Calculated properties

compound & system & method & remark & quadrupole coupling C_Q of ¹¹⁵In [MHz] \\
\hline
amorphous-phase InGaZnO4 & In atom (bonded to 6 O; 2.61 Å from the defect) at an O vacancy holding two H (charge +2; as one H on metal and a hydroxyl; the missing O was bonded to 2 Ga and 1 Zn; nearest metals Ga at 2.0 Å, Zn at 2.1 Å, Ga at 2.5 Å, Ga at 3.1 Å and In at 3.4 Å) & LAK on r2SCAN geometries & such values missed their lab check, which had only other elements; a learned potential made the glass & -131 \\